Crystal  Space group  Case  Theory  Remark  Defect formation energy [eV]
AlB4N5  No. 82  neutral vacancy on the nitrogen sublattice (3-fold site), supercell size: 30 atoms, reference: pure elements  HSE06  -  5.9
Hf2TiGe2  No. 127  neutral carbon in an interstitial position, supercell size: 30 atoms, reference: pure elements  PET-MAD-S 1.6 (machine-learned potential)  -  -1.2
VMoPt4Si6  No. 6  neutral vacancy on the silicon sublattice (site 5 of 6), supercell size: 24 atoms, reference: pure elements  HSE06  doubtful: it includes the strain energy of another functional's geometry  3.7
SrLa3Rh8  No. 160  neutral vacancy on the rhodium sublattice (site 1 of 4), supercell size: 36 atoms, reference: pure elements  r2SCAN  -  1.7
Pd2Ni2GeSi  P4mm  neutral Ge-on-Pd antisite (next to 4 Ge, 4 Ni, 4 Pd and 1 Si), 24-atom cell, from the pure elements  mBEEF  doubtful: it includes the strain energy of another functional's geometry  2.8
LaNiCu11  No. 2  neutral vacancy on the copper sublattice (next to 9 Cu, 2 La and 1 Ni), supercell size: 26 atoms, reference: pure elements  mBEEF  doubtful: it includes the strain energy of another functional's geometry  1.0
Zr4IrGa  I422  neutral Zr-on-Ir antisite, 24-atom cell, from the pure elements  rev-vdW-DF2  doubtful: it includes the strain energy of another functional's geometry  2.5
K2Pb2Ge2O7  No. 147  neutral vacancy on the oxygen sublattice (2-fold site), supercell size: 26 atoms, reference: pure elements  WC  doubtful: it includes the strain energy of another functional's geometry  3.3
ordered Cd0.125Hg0.5Zn0.375Te  No. 35  neutral antisite zinc on the mercury sublattice (site 1 of 3), supercell size: 32 atoms, reference: pure elements  LDA  doubtful: it includes the strain energy of another functional's geometry  -0.1
In4Ga2P3Sb3  No. 1  neutral vacancy on the gallium sublattice (next to 3 P and 1 Sb), supercell size: 36 atoms, reference: pure elements  LDA  doubtful: it includes the strain energy of another functional's geometry  2.2
SrRuP  No. 129  neutral interstitial ruthenium, supercell size: 24 atoms, reference: pure elements  optB88-vdW  -  1.5
rock-salt indium monoarsenide  No. 225  neutral silver in an interstitial position, 32-atom supercell, In-rich conditions  MACE-MPA-0 (machine-learned potential)  -  0.7
PdNiIn2Bi  P3m1  neutral Bi vacancy, 30-atom cell, from the pure elements  PBEsol  -  0.8
ordered Mg0.4Hg0.4Zn0.2S  No. 8  neutral antisite mercury on the sulfur sublattice (next to 1 Hg and 3 Mg), supercell size: 30 atoms, reference: pure elements  r2SCAN  doubtful: two programs disagree under PBEsol  3.9
Ti2WSi2  No. 127  neutral vacancy on the titanium sublattice, supercell size: 30 atoms, reference: pure elements  PBEsol  -  3.6
NbMnPd14  No. 123  neutral vacancy on the palladium sublattice (site 3 of 5), supercell size: 32 atoms, reference: pure elements  rMS-RPBEl  doubtful: it includes the strain energy of another functional's geometry  1.7